Calculated properties

| Compound | System | Method | Remark | Result |
|---|---|---|---|---|
| aqueous cleavage of the Si-Si bond of Si(OH)-Si across the dimer of a nine-atom cage cut from Si(100) and capped with H (a cluster model of silicon) by F⁻ | 3 further explicit waters, etchant at 1 mol/L, associative path | LC-ωPBE-D3(BJ)/SMD//B3LYP-D4 | this method missed its lab check | free energy of the Si–F bond-forming transition state TS1 relative to the isolated reactants at 25 °C 50.8 kJ/mol |
| the aqueous cleavage of the Si-O bond of SiH(CH3)2-OSiH3 (a cluster model of a silylated oxide or low-k film) by acid hydrolysis with H3O⁺ | 3 further explicit waters, etchant at 1 mol/L, associative path | ωB97M-V/C-PCM//B3LYP-D4 | this method missed its lab check; in ωB97M-V/SMD it lies below a neighboring minimum, so is no barrier from that side; probably too high, as the hydronium must stay beside the bond | G_rel of the 1st TS (Si–O formation with 2-fold H transfer, 25 °C, separated reactants as reference) 78.4 kJ/mol; Gibbs free energy of TS2 (Si–O bond cleavage) relative to the separated reactants at 25 °C 64.3 kJ/mol |
| aqueous oxidation of the Si-Si bond of SiF3-SiH2BH3⁻ (a cluster model of boron-doped silicon) by peracetic acid | 3 further explicit waters, etchant at 1 mol/L, multistep oxidation | r2SCAN-D4/SMD//B3LYP-D4 | this method missed its lab check; in ωB97M-V/SMD it lies below a neighboring minimum, so is no barrier from that side | Gibbs free energy of the first transition state (Si-O bond formation and H transfer) relative to the separated reactants at 25 °C 34.8 kJ/mol |
| the aqueous cleavage of the Si-N bond of SiF3-NHSiH3 (a cluster model of silicon nitride) by water | 6 further explicit waters, in pure water, associative path | LC-ωPBE-D3(BJ)/SMD//B3LYP-D4 | this method missed its lab check; in ωB97M-V/SMD it lies below a neighboring minimum, so is no barrier from that side; the vibrations don't confirm a saddle | Gibbs free energy of the first transition state (Si-O bond formation and H transfer) relative to the separated reactants at 25 °C 25.6 kJ/mol |